Simulation summary

Calculations on the reaction CH2CHCHCH2* → CH2CHCHCH* + H* on Ru(10-11) with harmonic transition-state theory on optB88-vdW//rev-vdW-DF2 (remark: the same calculation in rev-vdW-DF2 missed its lab check on barriers) yield a 200 °C forward rate constant, log10(k/s⁻¹) of 10.5, a 300 °C forward rate constant, log10(k/s⁻¹) of 11.0, a 400 °C forward rate constant, log10(k/s⁻¹) of 11.3, a log10 of the reverse rate coefficient in s⁻¹ per surface site at 300 °C, for unit coverages of the reacting species of 7.6 and a log10 of the reactive sticking probability at 300 °C of 0.0.